Computed values

With RPBE, we obtain for a single W adatom on I-covered Cu(111) (θ_I = 0.25 ML) (remark: not checked against measurements; the adatom is metastable, as it's lower once it enters or rearranges the surface; it may sink or react before it hops; functionals disagree on its spin; the added element's arrangement is assumed) a surface migration energy by the hopping mechanism, easiest direction of 0.309 eV.
With rev-vdW-DF2, we obtain for Si in place of one Ta atom 0.9 Å below the N-terminated ε-TaN(10-11) surface a shortest d(Si–Ta) of 2.60 Å.
Calculations on CH2CNCCH adsorbed on Co/Si-terminated CoSi2(110) with detailed balance with unit sticking on optB88-vdW//rev-vdW-DF2 (remark: the same calculation in rev-vdW-DF2 missed its lab check on binding energies) yield a log10 k_des(200 °C) in s⁻¹ of -20.6, a log10 k_des(300 °C) in s⁻¹ of -13.4 and a log10 k_des(400 °C) in s⁻¹ of -8.3.
With ωB97X-D3(BJ), we obtain for gaseous Sb(SMe)3 (name: tris(methanethiolato)antimony) a q_Hirshfeld(Sb) of 0.29 e, a least positive Hirshfeld charge on one methanethiolato ligand of -0.12 e and a most positive Hirshfeld charge on one methanethiolato ligand of -0.08 e.